At the r2SCAN+rVV10 level, the reaction O-H* + Si2Cl6 + NMe3 → O-Si(SiCl3)Cl2* + NMe3·HCl (first ligand exchange; SiCl3 = trichlorosilyl) on hydroxylated α-cristobalite SiO2(101) (single silanols, 4.9 OH/nm²) (cell area 1.63 nm²) (remark: this method missed its lab check on barriers; a higher saddle may lie on the way; other bonds change too; the relay never takes the proton) shows an activation energy (from an intermediate) of 1.31 eV, a ΔE‡ relative to separated reactants of -0.94 eV, a reverse activation energy relative to the adsorbed products of 1.79 eV and an overall barrier for reaction and desorption, taken as the largest uphill energy difference from any earlier to any later state of 1.41 eV.